DFT results

Task: estimate the PET-MAD, anharmonic (SCPH), on a structure that the potential relaxed and DFT didn't result for B₃O₆Y (P1̄) (temperature: 300).
Answer: lowest static phonon frequency in the supercell at 300 K (SCPH, machine-learned potential) -21 cm^-1, lowest cell-doubling ω_static (SCPH, 300 K, MLIP) -21 cm^-1, σ^A (300 K, SCPH, MLIP, incl. zero-point motion) 0.23, lowest temperature of dynamical stability from SCPH with an MLIP 490 K and degree of anharmonicity σ at 300 K from SCPH with a machine-learning interatomic potential, neglecting zero-point vibrations 0.19